FeIn31O32 (space group I4mm)
functional: HSEsol
volume per atom: 17.6 Å³ per atom